ordered Cd<sub>0.25</sub>Hg<sub>0.75</sub>S in R3m | PET-MAD-S 1.6+D3(BJ) (machine-learned potential) | stiffness matrix element C44: 9.10 GPa | ν (Hill average): 0.411 | longitudinal wave speed c<sub>L</sub> in a polycrystal: 3.258 km/s | polycrystalline transverse sound velocity: 1.264 km/s | elastic-constant Debye temperature T<sub>D</sub>: 144.9 K
HfTiNbSn in P4mm, biaxially strained by -0.8% in the (001) plane | r2SCAN meta-GGA | computed electronic band gap: 0.0 eV